Relaxed structures from a DFT study of B substituting for Si at the Σ3 (112)[1-10] symmetric tilt grain boundary in diamond-cubic Si

They can include metastable forms and reference structures, such as a clean host or a free molecule. Learned potentials proposed many of the starting structures, and made any amorphous part.

A periodic cell (BSi223), relaxed in r2SCAN:
224
Lattice="11.549 9.4297 0 -3.8497 9.4297 0 0 0 31.8957" pbc="T T T"
Si -2.772 10.237 0.101
Si 0.864 10.232 0.102
Si 4.921 10.237 0.098
Si 8.558 10.231 0.105
Si 2.89 11.456 0.455
Si 10.589 11.452 0.456
Si -0.952 11.691 0.51
Si 6.741 11.691 0.507
Si 0.903 6.309 1.697
Si 4.881 6.306 1.685
Si -2.173 8.605 1.74
Si 5.507 8.603 1.738
Si 4.745 15.738 1.693
Si 8.734 15.74 1.687
Si 0.288 8.613 1.769
Si 7.96 8.605 1.76
Si -0.965 2.978 2.684
Si 2.898 3.166 2.71
Si 2.886 12.41 2.686
Si 6.738 12.595 2.706
Si 6.741 14.997 2.747
Si -0.961 5.361 2.788
Si 2.895 5.567 2.756
Si 2.886 14.793 2.791
Si 0.991 2.325 3.824
Si 8.634 11.749 3.84
Si 4.838 11.75 3.83
Si -2.811 9.396 3.88
Si 0.905 9.398 3.941
Si 4.887 9.386 3.884
Si 8.555 9.391 3.929
Si 0.943 11.765 3.86
Si 6.738 18.058 4.918
Si -0.969 6.202 5.006
Si 6.721 6.217 5.002
Si 2.909 6.266 4.997
Si 2.924 8.633 4.996
Si 6.735 15.693 4.99
Si -0.977 8.584 5.099
Si 6.696 8.594 5.151
Si 0.967 3.112 6.031
Si 4.81 12.534 6.041
Si 0.979 5.472 6.102
Si 0.984 12.545 6.082
Si 8.631 12.504 6.062
Si 4.812 14.898 6.101
Si 8.642 14.876 6.115
Si 4.813 5.502 6.174
Si -0.964 11.759 7.144
Si 10.591 11.767 7.133
Si 10.573 9.399 7.18
Si 2.916 11.71 7.156
Si 6.697 11.685 7.155
Si 3.114 9.318 7.312
Si -0.955 9.39 7.294
Si 6.501 9.295 7.399
Si 0.974 6.267 8.32
Si 4.804 6.519 8.333
Si 1.046 8.623 8.288
Si 8.608 8.626 8.279
Si 4.804 15.697 8.316
Si 8.653 15.677 8.333
Si -2.911 8.607 8.394
B 4.792 8.612 8.38
Si -0.952 3.132 9.336
Si 2.891 3.166 9.329
Si 2.894 12.598 9.32
Si 6.705 12.554 9.329
Si -0.952 5.505 9.443
Si 2.924 5.551 9.426
Si 6.695 5.556 9.415
Si 6.72 14.928 9.448
Si 0.973 2.301 10.401
Si 4.793 9.31 10.375
Si 4.791 11.681 10.377
Si 8.653 11.748 10.354
Si 0.97 11.755 10.352
Si 0.98 9.402 10.493
Si 8.666 9.397 10.489
Si -2.895 9.388 10.652
Si -0.933 6.307 11.683
Si 2.853 6.318 11.675
Si 6.764 6.319 11.664
Si -0.886 8.675 11.744
Si 2.863 8.685 11.706
Si 6.756 8.688 11.68
Si 6.7 15.736 11.684
Si 10.511 8.676 11.763
Si 0.963 12.641 12.479
Si 8.654 12.635 12.481
Si 0.96 3.017 12.591
Si 4.805 12.424 12.564
Si 0.965 5.381 12.723
Si 4.811 5.533 12.695
Si 4.8 14.794 12.705
Si 8.658 14.955 12.702
Si 2.968 2.441 13.706
Si 2.81 11.872 13.704
Si 6.802 11.872 13.702
Si 10.501 11.87 13.706
Si -0.255 9.581 13.897
Si 2.22 9.577 13.878
Si 7.393 9.576 13.868
Si 9.867 9.582 13.903
Si 4.81 5.445 15.047
Si 4.806 14.717 15.047
Si 0.96 5.29 15.06
Si 8.656 14.872 15.052
Si -1.012 4.043 15.46
Si 2.933 4.043 15.462
Si 2.838 13.472 15.458
Si 6.776 13.471 15.459
Si -0.856 8.625 16.012
Si 2.781 8.622 16.005
Si 6.833 8.626 16.002
Si 10.468 8.622 16.011
Si 0.961 7.17 16.429
Si 8.649 7.167 16.42
Si -2.891 7.409 16.373
Si 4.809 7.404 16.378
Si -1.034 3.118 17.611
Si 2.952 3.119 17.616
Si 2.816 12.548 17.61
Si 6.8 12.549 17.614
Si -0.269 10.25 17.665
Si 7.426 10.249 17.659
Si 2.187 10.25 17.65
Si 9.881 10.251 17.654
Si 0.958 6.26 18.627
Si 4.812 6.445 18.606
Si 4.805 15.689 18.622
Si 8.661 15.877 18.603
Si 0.958 3.858 18.674
Si 4.812 4.062 18.715
Si 4.807 13.288 18.673
Si 8.66 13.493 18.712
Si 6.707 16.529 19.747
Si -0.939 7.1 19.763
Si 2.859 7.099 19.752
Si 6.761 7.1 19.763
Si -0.881 9.459 19.823
Si 2.807 9.457 19.798
Si 6.818 9.459 19.819
Si 10.505 9.458 19.799
Si 0.952 0.796 20.846
Si 4.802 10.226 20.846
Si 0.957 3.157 20.918
Si 0.965 12.642 20.931
Si 4.807 12.587 20.917
Si 8.663 12.644 20.929
Si 0.976 10.268 21.022
Si 8.673 10.269 21.021
Si -0.955 3.961 22.046
Si 2.877 3.958 22.033
Si -0.96 6.32 21.981
Si 2.882 6.314 21.963
Si 6.74 6.32 21.981
Si 2.895 13.391 22.047
Si 6.726 13.388 22.033
Si 6.731 15.745 21.96
Si 0.971 7.104 23.082
Si 4.802 7.088 23.075
Si 8.671 7.104 23.081
Si -2.909 9.453 23.114
Si 4.791 9.453 23.114
Si 8.65 16.517 23.074
Si 0.982 9.468 23.226
Si 8.68 9.469 23.225
Si -0.986 10.247 24.244
Si 6.713 10.247 24.244
Si -0.958 3.184 24.277
Si 2.88 3.171 24.256
Si 2.909 10.259 24.343
Si 10.608 10.259 24.343
Si 2.892 12.613 24.277
Si 6.73 12.602 24.256
Si 0.977 6.306 25.287
Si 4.796 6.301 25.284
Si 4.827 15.736 25.287
Si 8.645 15.731 25.284
Si 0.971 3.937 25.404
Si 4.801 3.93 25.395
Si 4.821 13.367 25.404
Si 8.651 13.36 25.395
Si -0.965 7.112 26.316
Si 6.734 7.113 26.315
Si 2.888 7.153 26.364
Si 6.738 16.583 26.364
Si -0.978 9.457 26.455
Si 6.721 9.458 26.455
Si 2.897 9.488 26.609
Si 10.596 9.488 26.61
Si 0.995 3.128 27.646
Si 0.931 12.557 27.641
Si 4.844 12.559 27.646
Si 8.63 12.558 27.641
Si -2.816 10.192 27.736
Si 0.887 10.191 27.712
Si 4.883 10.192 27.735
Si 8.585 10.191 27.713
Si -0.962 6.228 28.446
Si 6.737 6.229 28.444
Si 2.889 6.418 28.551
Si 6.739 15.848 28.551
Si -0.963 3.908 28.668
Si 2.888 4.057 28.69
Si 2.887 13.338 28.667
Si 6.738 13.488 28.689
Si -2.808 6.99 29.675
Si 0.886 6.988 29.674
Si 4.891 6.99 29.674
Si 4.735 16.419 29.673
Si -2.19 9.28 29.885
Si 0.275 9.279 29.879
Si 5.507 9.28 29.884
Si 7.972 9.279 29.88
Si -0.959 3.985 31.021
Si 2.89 4.138 31.029
Si 2.889 13.416 31.019
Si 6.739 13.568 31.028
Si 0.919 5.39 31.434
Si 4.86 5.388 31.428
Si 4.767 14.82 31.431
Si 8.71 14.817 31.429

A periodic cell (BSi223), relaxed in r2SCAN:
224
Lattice="11.549 9.4297 0 -3.8497 9.4297 0 0 0 31.8957" pbc="T T T"
Si -2.775 10.243 0.097
Si 0.861 10.237 0.096
Si 4.919 10.239 0.098
Si 8.559 10.235 0.093
Si 2.887 11.458 0.458
Si 10.588 11.457 0.453
Si -0.954 11.696 0.512
Si 6.741 11.691 0.505
Si 0.913 6.313 1.717
Si 4.88 6.307 1.694
Si -2.181 8.606 1.73
Si 5.511 8.604 1.734
Si 7.965 8.604 1.74
Si 4.732 15.732 1.711
Si 8.731 15.74 1.686
Si 0.275 8.615 1.754
Si -0.963 2.982 2.681
Si 2.899 3.17 2.711
Si 2.881 12.413 2.688
Si 6.738 12.594 2.704
Si 6.739 14.996 2.748
Si -0.962 5.365 2.788
Si 2.909 5.569 2.789
Si 2.868 14.794 2.826
Si 0.992 2.327 3.823
Si 8.635 11.749 3.835
Si 4.836 11.751 3.826
Si -2.809 9.397 3.871
Si 0.885 9.41 3.914
Si 4.889 9.39 3.881
Si 8.575 9.39 3.896
Si 0.94 11.78 3.87
Si 2.895 8.616 4.929
Si 6.745 18.054 4.911
Si -0.966 6.205 5.004
Si 2.944 6.252 5.048
Si 6.736 15.691 4.99
Si 6.685 6.196 5.058
Si -0.978 8.584 5.093
Si 6.724 8.574 5.099
Si 0.973 3.113 6.032
Si 4.807 12.535 6.036
Si 0.982 5.476 6.101
Si 8.643 12.514 6.055
Si 0.973 12.587 6.086
Si 4.812 14.899 6.101
Si 8.647 14.882 6.113
Si 4.81 5.547 6.369
Si -0.952 2.337 7.132
Si 2.9 11.735 7.149
Si 6.707 11.714 7.149
Si -0.958 11.757 7.146
Si 2.952 9.35 7.2
Si 10.603 9.398 7.173
Si 6.671 9.333 7.311
Si -0.978 9.386 7.289
Si 1.035 6.242 8.323
B 4.806 6.238 8.332
Si 0.995 8.602 8.291
Si 8.675 8.601 8.287
Si 4.746 15.674 8.321
Si 8.653 15.669 8.336
Si 4.791 8.331 8.391
Si -2.909 8.599 8.395
Si -0.946 3.131 9.335
Si 2.898 3.186 9.322
Si 3.097 5.583 9.321
Si 6.527 5.584 9.311
Si 6.709 12.548 9.335
Si 2.88 12.613 9.316
Si -0.926 5.504 9.437
Si 6.693 14.922 9.443
Si 0.966 11.752 10.347
Si 0.985 2.309 10.393
Si 4.782 11.694 10.375
Si 8.659 11.747 10.355
Si 0.985 9.401 10.495
Si 8.668 9.399 10.492
Si 4.791 9.334 10.591
Si -2.89 9.393 10.648
Si 2.882 6.295 11.611
Si 6.737 6.297 11.602
Si -0.927 6.304 11.677
Si -0.884 8.673 11.744
Si 6.793 8.665 11.736
Si 6.697 15.734 11.678
Si 2.827 8.66 11.767
Si 10.516 8.677 11.765
Si 0.961 12.638 12.475
Si 8.657 12.634 12.48
Si 0.962 3.018 12.583
Si 4.805 12.427 12.565
Si 0.986 5.38 12.688
Si 4.812 5.532 12.693
Si 4.782 14.796 12.676
Si 8.659 14.955 12.695
Si 2.965 2.444 13.704
Si 2.806 11.868 13.703
Si 6.805 11.87 13.699
Si 10.507 11.874 13.704
Si -0.271 9.584 13.906
Si 2.193 9.579 13.909
Si 7.42 9.579 13.897
Si 9.886 9.586 13.911
Si 0.971 5.301 15.036
Si 4.81 5.448 15.044
Si 4.796 14.725 15.027
Si 8.657 14.876 15.046
Si 6.77 13.479 15.448
Si 2.933 4.046 15.459
Si -1.004 4.054 15.45
Si 2.836 13.473 15.455
Si -0.86 8.625 16.018
Si 2.777 8.624 16.021
Si 6.837 8.627 16.016
Si 10.473 8.622 16.018
Si 0.958 7.168 16.426
Si 8.652 7.165 16.418
Si -2.891 7.407 16.377
Si 4.809 7.406 16.379
Si -1.031 3.126 17.604
Si 2.951 3.123 17.614
Si 2.816 12.553 17.609
Si 6.797 12.556 17.606
Si -0.271 10.253 17.667
Si 2.185 10.256 17.659
Si 7.427 10.256 17.663
Si 9.883 10.257 17.654
Si 0.957 6.261 18.626
Si 4.812 6.448 18.607
Si 4.805 15.691 18.621
Si 8.661 15.878 18.605
Si 0.958 3.861 18.674
Si 4.811 4.065 18.714
Si 4.806 13.291 18.672
Si 8.66 13.495 18.707
Si 6.706 16.533 19.748
Si -0.939 7.103 19.764
Si 2.858 7.102 19.752
Si 6.761 7.104 19.762
Si -0.881 9.462 19.825
Si 2.806 9.461 19.803
Si 6.818 9.463 19.822
Si 10.505 9.462 19.8
Si 0.951 0.799 20.848
Si 4.802 10.23 20.848
Si 0.956 3.16 20.918
Si 0.964 12.646 20.93
Si 4.807 12.59 20.917
Si 8.663 12.646 20.926
Si 0.975 10.271 21.026
Si 8.674 10.272 21.023
Si -0.956 3.964 22.046
Si 2.876 3.961 22.034
Si -0.96 6.323 21.983
Si 2.881 6.318 21.964
Si 6.74 6.324 21.981
Si 2.895 13.395 22.047
Si 6.726 13.391 22.032
Si 6.73 15.748 21.961
Si 0.97 7.107 23.084
Si 4.801 7.091 23.076
Si 8.67 7.107 23.083
Si -2.91 9.456 23.116
Si 4.79 9.456 23.115
Si 8.65 16.52 23.076
Si 0.981 9.471 23.228
Si 8.68 9.472 23.226
Si -0.988 10.25 24.245
Si 6.712 10.251 24.244
Si -0.959 3.187 24.278
Si 2.879 3.175 24.257
Si 2.908 10.262 24.344
Si 10.607 10.262 24.344
Si 2.891 12.617 24.278
Si 6.73 12.605 24.256
Si 0.976 6.309 25.289
Si 4.795 6.304 25.286
Si 4.825 15.739 25.288
Si 8.644 15.734 25.287
Si 0.97 3.94 25.405
Si 4.8 3.933 25.396
Si 4.82 13.37 25.405
Si 8.65 13.363 25.398
Si -0.966 7.115 26.319
Si 6.733 7.115 26.318
Si 2.887 7.156 26.367
Si 6.736 16.586 26.367
Si -0.98 9.461 26.455
Si 6.719 9.461 26.454
Si 2.896 9.491 26.61
Si 10.595 9.491 26.61
Si 0.994 3.132 27.648
Si 0.929 12.561 27.642
Si 4.843 12.561 27.647
Si 8.629 12.562 27.645
Si -2.818 10.196 27.735
Si 0.885 10.194 27.711
Si 4.882 10.195 27.735
Si 8.584 10.194 27.71
Si -0.961 6.232 28.45
Si 6.736 6.231 28.449
Si 2.887 6.421 28.555
Si 6.735 15.851 28.555
Si -0.962 3.913 28.672
Si 2.887 4.061 28.692
Si 2.885 13.34 28.669
Si 6.736 13.491 28.692
Si -2.81 6.993 29.676
Si 0.886 6.992 29.681
Si 4.89 6.992 29.678
Si 4.733 16.42 29.681
Si -2.192 9.283 29.884
Si 0.273 9.283 29.876
Si 5.505 9.282 29.884
Si 7.971 9.281 29.874
Si -0.957 3.993 31.025
Si 2.889 4.142 31.032
Si 2.886 13.417 31.021
Si 6.735 13.571 31.031
Si 0.924 5.397 31.447
Si 4.859 5.39 31.434
Si 4.761 14.819 31.443
Si 8.708 14.819 31.429

A periodic cell (BSi223), relaxed in r2SCAN:
224
Lattice="11.549 9.4297 0 -3.8497 9.4297 0 0 0 31.8957" pbc="T T T"
Si -2.783 10.237 0.102
Si 0.855 10.236 0.097
Si 4.921 10.235 0.109
Si 8.556 10.235 0.096
Si 2.888 11.453 0.458
Si 10.584 11.457 0.452
Si -0.963 11.692 0.506
Si 6.739 11.692 0.51
Si 0.892 6.31 1.69
Si 4.883 6.312 1.695
Si 0.255 8.608 1.747
Si 7.973 8.606 1.747
Si 4.747 15.736 1.689
Si 8.725 15.737 1.688
Si -2.204 8.607 1.753
Si 5.52 8.61 1.76
Si -0.968 2.978 2.683
Si 2.887 3.165 2.706
Si 2.887 5.568 2.749
Si 2.892 12.41 2.686
Si 6.742 12.596 2.71
Si -0.967 5.362 2.787
Si 2.89 14.793 2.792
Si 6.737 14.997 2.754
Si 0.985 2.319 3.828
Si 8.636 11.748 3.844
Si 0.938 11.756 3.835
Si 4.843 11.766 3.847
Si -2.836 9.39 3.909
Si 0.883 9.396 3.901
Si 4.916 9.4 3.921
Si 8.583 9.384 3.906
Si 2.901 8.626 4.923
Si -0.971 6.208 5.002
Si 6.753 6.21 5.006
Si 2.888 6.258 4.994
Si 10.567 8.635 4.994
Si 6.729 15.7 4.994
Si -0.978 8.587 5.096
Si 6.754 8.589 5.155
Si 0.94 3.077 6.044
Si 0.962 12.536 6.048
Si 0.962 5.447 6.103
Si 4.812 5.469 6.113
Si 8.656 12.53 6.06
Si 4.843 12.55 6.064
Si 8.645 14.896 6.115
Si 4.831 14.934 6.161
Si -0.973 11.751 7.139
Si 2.907 11.772 7.135
Si 2.941 9.404 7.182
Si 6.751 11.69 7.159
Si 10.568 11.703 7.152
Si 10.384 9.313 7.312
Si -1.008 9.384 7.295
Si 6.942 9.297 7.4
Si 0.967 6.257 8.313
Si 4.817 6.255 8.338
Si 0.99 8.617 8.296
B 8.681 8.624 8.307
Si 8.647 15.684 8.339
Si 4.819 15.96 8.311
Si -2.972 8.613 8.388
Si 4.866 8.613 8.379
Si -0.962 3.127 9.33
Si 2.872 3.127 9.337
Si 2.923 12.599 9.324
Si 6.718 12.587 9.319
Si -0.958 5.503 9.442
Si 6.795 5.555 9.415
Si 6.68 14.974 9.421
Si 2.883 5.5 9.451
Si 8.673 9.325 10.253
Si 8.649 11.708 10.329
Si 0.954 2.278 10.403
Si 4.818 11.715 10.396
Si 0.981 11.77 10.352
Si 0.985 9.416 10.499
Si -2.908 9.368 10.649
Si 4.816 9.373 10.641
Si -0.932 6.307 11.681
Si 2.856 6.308 11.689
Si 6.767 6.318 11.667
Si -0.89 8.678 11.746
Si 6.859 8.684 11.677
Si 10.465 8.683 11.7
Si 6.704 15.743 11.669
Si 2.827 8.676 11.77
Si 0.963 12.641 12.484
Si 8.658 12.61 12.457
Si 0.96 3.015 12.585
Si 4.81 12.45 12.58
Si 0.961 5.377 12.725
Si 4.818 5.532 12.702
Si 4.81 14.813 12.714
Si 8.655 14.94 12.685
Si 2.963 2.445 13.707
Si 2.812 11.874 13.708
Si 6.811 11.87 13.698
Si 10.504 11.868 13.699
Si -0.271 9.584 13.907
Si 2.194 9.586 13.915
Si 7.428 9.581 13.863
Si 9.884 9.58 13.871
Si 8.659 14.867 15.039
Si 0.958 5.288 15.062
Si 4.81 5.445 15.052
Si 4.811 14.72 15.052
Si -1.013 4.038 15.456
Si 2.932 4.044 15.464
Si 2.84 13.475 15.461
Si 6.781 13.468 15.456
Si -0.863 8.623 16.018
Si 2.777 8.62 16.022
Si 6.841 8.623 15.99
Si 10.474 8.62 15.991
Si 0.956 7.168 16.432
Si 8.656 7.169 16.421
Si -2.894 7.401 16.366
Si 4.813 7.407 16.377
Si -1.034 3.116 17.608
Si 2.951 3.12 17.617
Si 9.885 10.248 17.642
Si 2.817 12.549 17.612
Si 6.801 12.547 17.611
Si 7.429 10.247 17.651
Si -0.272 10.25 17.668
Si 2.183 10.252 17.659
Si 0.956 6.258 18.63
Si 4.813 6.447 18.605
Si 4.806 15.691 18.622
Si 8.66 15.874 18.599
Si 0.956 3.857 18.673
Si 4.811 4.064 18.715
Si 4.808 13.289 18.672
Si 8.66 13.491 18.711
Si 6.708 16.529 19.747
Si -0.941 7.1 19.762
Si 2.859 7.1 19.751
Si 6.762 7.1 19.763
Si -0.882 9.459 19.826
Si 2.806 9.458 19.803
Si 6.817 9.459 19.814
Si 10.506 9.457 19.792
Si 0.95 0.797 20.845
Si 4.803 10.227 20.844
Si 0.956 3.157 20.917
Si 0.964 12.643 20.931
Si 4.807 12.588 20.916
Si 8.663 12.643 20.928
Si 0.974 10.269 21.025
Si 8.674 10.269 21.016
Si -0.956 3.962 22.046
Si 2.875 3.959 22.033
Si -0.962 6.321 21.981
Si 2.881 6.315 21.963
Si 6.739 6.321 21.981
Si 2.895 13.392 22.046
Si 6.725 13.388 22.032
Si 6.731 15.745 21.96
Si 0.969 7.105 23.081
Si 4.801 7.089 23.074
Si 8.67 7.104 23.081
Si -2.911 9.454 23.113
Si 4.79 9.454 23.113
Si 8.649 16.518 23.074
Si 0.98 9.469 23.228
Si 8.679 9.469 23.221
Si -0.989 10.248 24.244
Si 6.712 10.248 24.243
Si -0.959 3.184 24.277
Si 2.878 3.173 24.256
Si 2.908 10.26 24.343
Si 10.606 10.26 24.341
Si 2.891 12.614 24.277
Si 6.728 12.602 24.255
Si 0.975 6.307 25.287
Si 4.794 6.302 25.283
Si 4.825 15.736 25.287
Si 8.643 15.732 25.283
Si 0.969 3.938 25.404
Si 4.8 3.931 25.394
Si 4.819 13.367 25.404
Si 8.649 13.361 25.394
Si -0.968 7.114 26.314
Si 6.732 7.113 26.315
Si 2.887 7.154 26.364
Si 6.736 16.584 26.364
Si -0.983 9.459 26.454
Si 6.718 9.459 26.454
Si 2.895 9.489 26.61
Si 10.593 9.489 26.608
Si 0.992 3.13 27.647
Si 0.928 12.559 27.639
Si 4.842 12.559 27.647
Si 8.627 12.558 27.639
Si -2.82 10.194 27.736
Si 0.883 10.193 27.709
Si 4.88 10.193 27.738
Si 8.583 10.192 27.71
Si -0.965 6.23 28.444
Si 6.734 6.229 28.445
Si 2.887 6.42 28.551
Si 6.736 15.848 28.55
Si -0.966 3.91 28.666
Si 2.887 4.06 28.689
Si 2.883 13.339 28.668
Si 6.736 13.488 28.688
Si -2.811 6.991 29.674
Si 0.883 6.991 29.671
Si 4.889 6.991 29.676
Si 4.733 16.419 29.672
Si -2.196 9.28 29.886
Si 0.27 9.282 29.875
Si 5.506 9.279 29.89
Si 7.97 9.28 29.875
Si -0.965 3.988 31.018
Si 2.887 4.142 31.029
Si 2.886 13.415 31.021
Si 6.736 13.568 31.027
Si 0.914 5.391 31.429
Si 4.858 5.392 31.434
Si 4.766 14.818 31.429
Si 8.706 14.819 31.429

A periodic cell (BSi223), relaxed in r2SCAN:
224
Lattice="11.549 9.4297 0 -3.8497 9.4297 0 0 0 31.8957" pbc="T T T"
Si -2.781 10.237 0.094
Si 0.862 10.238 0.095
Si 4.921 10.235 0.124
Si 8.555 10.228 0.118
Si 2.89 11.463 0.467
Si 10.584 11.452 0.454
Si -0.96 11.69 0.503
Si 6.741 11.692 0.517
Si 0.895 6.306 1.689
Si 4.883 6.312 1.695
Si -2.189 8.601 1.729
Si 0.265 8.605 1.737
Si 4.746 15.739 1.699
Si 8.726 15.735 1.686
Si 5.518 8.605 1.773
Si 7.964 8.604 1.781
Si -0.969 2.976 2.681
Si 2.889 3.167 2.7
Si 2.89 5.569 2.747
Si 2.889 12.425 2.697
Si 6.741 12.591 2.715
Si -0.966 5.359 2.784
Si 2.888 14.819 2.818
Si 6.738 14.992 2.753
Si 0.988 2.322 3.818
Si 4.837 11.748 3.837
Si 8.638 11.744 3.846
Si 0.935 11.753 3.833
Si -2.82 9.391 3.872
Si 0.88 9.389 3.894
Si 4.935 9.386 3.935
Si 8.537 9.386 3.954
Si 2.904 8.638 4.915
Si 6.731 18.061 4.922
Si -0.983 6.191 5.003
Si 2.895 6.272 4.987
Si 6.747 6.266 5.034
Si 6.732 15.694 4.994
Si -0.985 8.576 5.087
Si 6.727 8.677 5.322
Si 0.959 3.108 6.026
Si 0.963 12.538 6.043
Si 0.971 5.468 6.092
Si 4.814 5.473 6.111
Si 4.864 12.49 6.057
Si 8.605 12.48 6.074
Si 4.825 14.868 6.111
Si 8.63 14.855 6.115
Si 6.724 11.484 7.147
Si -0.971 11.757 7.134
Si 2.904 11.765 7.122
Si 10.584 11.762 7.123
Si 2.968 9.396 7.177
Si 10.53 9.394 7.185
Si -0.988 9.387 7.283
B 6.719 9.377 7.264
Si 5.012 8.693 8.249
Si 8.457 8.703 8.171
Si 0.967 6.264 8.308
Si 4.83 6.314 8.312
Si 1.01 8.62 8.284
Si 8.646 15.675 8.325
Si 4.794 15.751 8.29
Si -2.944 8.603 8.383
Si -0.958 3.129 9.327
Si 2.881 3.149 9.328
Si 6.71 12.525 9.272
Si 2.907 12.562 9.324
Si -0.958 5.503 9.438
Si 2.9 5.531 9.435
Si 6.746 5.51 9.426
Si 6.701 14.921 9.413
Si 8.643 11.755 10.35
Si 0.962 2.292 10.397
Si 8.642 9.401 10.426
Si 4.817 11.711 10.399
Si 0.967 11.756 10.353
Si 0.978 9.407 10.49
Si -2.904 9.38 10.641
Si 4.83 9.368 10.569
Si -0.934 6.306 11.678
Si 2.857 6.313 11.68
Si 6.767 6.315 11.669
Si -0.891 8.673 11.74
Si 2.842 8.678 11.733
Si 6.807 8.686 11.731
Si 10.487 8.669 11.721
Si 6.699 15.726 11.66
Si 0.963 12.639 12.482
Si 8.656 12.637 12.477
Si 0.961 3.017 12.585
Si 4.81 12.447 12.582
Si 0.963 5.38 12.721
Si 4.815 5.53 12.7
Si 4.807 14.809 12.717
Si 8.655 14.957 12.697
Si 2.965 2.443 13.706
Si 2.812 11.874 13.707
Si 6.81 11.876 13.707
Si 10.505 11.869 13.7
Si -0.264 9.582 13.899
Si 2.207 9.581 13.895
Si 7.419 9.584 13.897
Si 9.881 9.578 13.888
Si 8.659 14.875 15.049
Si 0.96 5.29 15.059
Si 4.811 5.446 15.051
Si 4.81 14.724 15.057
Si -1.012 4.042 15.457
Si 2.933 4.043 15.463
Si 2.841 13.475 15.462
Si 6.78 13.475 15.464
Si -0.857 8.625 16.016
Si 2.78 8.622 16.014
Si 6.839 8.627 16.016
Si 10.474 8.623 16.006
Si 0.959 7.169 16.431
Si 8.656 7.17 16.43
Si -2.89 7.408 16.376
Si 4.811 7.406 16.381
Si -1.033 3.12 17.611
Si 2.953 3.121 17.618
Si 2.818 12.55 17.613
Si 6.802 12.552 17.618
Si -0.269 10.252 17.668
Si 2.187 10.253 17.656
Si 7.429 10.252 17.668
Si 9.885 10.253 17.653
Si 0.959 6.261 18.63
Si 4.814 6.446 18.609
Si 4.808 15.691 18.629
Si 8.663 15.878 18.606
Si 0.958 3.859 18.675
Si 4.813 4.064 18.717
Si 4.808 13.29 18.677
Si 8.662 13.495 18.716
Si -0.938 7.102 19.766
Si 2.86 7.101 19.754
Si 6.762 7.102 19.767
Si -0.88 9.46 19.826
Si 2.809 9.459 19.803
Si 6.819 9.461 19.826
Si 10.507 9.459 19.8
Si 6.709 16.531 19.753
Si 0.953 0.798 20.849
Si 0.958 3.159 20.92
Si 4.804 10.228 20.851
Si 0.966 12.644 20.933
Si 4.808 12.589 20.921
Si 8.665 12.645 20.933
Si 0.977 10.27 21.026
Si 8.676 10.27 21.026
Si -0.954 3.963 22.05
Si 2.877 3.959 22.035
Si -0.959 6.322 21.985
Si 2.883 6.316 21.966
Si 6.74 6.322 21.985
Si 2.896 13.392 22.05
Si 6.727 13.389 22.036
Si 6.732 15.746 21.965
Si 0.972 7.105 23.085
Si 4.802 7.089 23.079
Si 8.671 7.105 23.086
Si -2.909 9.454 23.117
Si 4.792 9.454 23.119
Si 8.651 16.518 23.078
Si 0.983 9.47 23.229
Si 8.681 9.47 23.23
Si -0.986 10.248 24.245
Si -0.958 3.185 24.28
Si 2.881 3.173 24.258
Si 6.713 10.248 24.252
Si 2.91 10.261 24.347
Si 10.608 10.26 24.347
Si 2.892 12.615 24.28
Si 6.729 12.603 24.259
Si 0.977 6.307 25.29
Si 4.796 6.303 25.288
Si 4.826 15.737 25.291
Si 8.645 15.732 25.287
Si 0.971 3.938 25.407
Si 4.802 3.931 25.397
Si 4.82 13.367 25.408
Si 8.65 13.36 25.398
Si -0.966 7.113 26.317
Si 6.733 7.113 26.321
Si 2.889 7.154 26.368
Si 6.737 16.583 26.368
Si -0.979 9.459 26.455
Si 6.719 9.459 26.464
Si 2.898 9.489 26.614
Si 10.594 9.489 26.614
Si 0.995 3.129 27.648
Si 0.931 12.558 27.642
Si 8.628 12.557 27.643
Si -2.817 10.193 27.735
Si 0.886 10.192 27.711
Si 4.881 10.192 27.747
Si 8.584 10.191 27.722
Si 4.843 12.559 27.65
Si -0.963 6.228 28.446
Si 6.736 6.23 28.451
Si 2.889 6.419 28.554
Si 6.736 15.848 28.554
Si -0.964 3.909 28.667
Si 2.889 4.059 28.69
Si 2.885 13.339 28.672
Si 6.736 13.488 28.693
Si -2.809 6.989 29.675
Si 0.885 6.989 29.674
Si 4.89 6.991 29.681
Si 4.734 16.419 29.679
Si -2.192 9.279 29.883
Si 0.274 9.281 29.876
Si 5.504 9.28 29.902
Si 7.97 9.278 29.892
Si -0.964 3.983 31.019
Si 2.89 4.14 31.029
Si 2.889 13.417 31.024
Si 6.735 13.566 31.032
Si 0.916 5.386 31.429
Si 4.861 5.39 31.437
Si 4.766 14.82 31.438
Si 8.707 14.815 31.428
